Simulation summary

| formula | system | method | result |
|---|---|---|---|
| cubic STO | substitutional rhenium on the strontium site | DFT (r2SCAN) | distance from the Re atom to its nearest neighbour, O (charge +5) 1.71 Å; displacement of the Re atom from the lattice site (charge +5) 0.84 Å; distance from the Re atom to its nearest neighbour, O (charge +4) 1.70 Å; displacement of the Re atom from the lattice site (charge +4) 0.79 Å; distance from the Re atom to its nearest neighbour, O (charge +3) 1.94 Å; displacement of the Re atom from the lattice site (charge +3) 0.98 Å |
| corundum-type gallium(III) oxide | substitutional rhenium on the gallium site | hybrid DFT (HSE06) | distance from the Re atom to its nearest neighbour, O (charge +1) 1.99 Å; displacement of the Re atom from the lattice site (charge +1) 0.09 Å |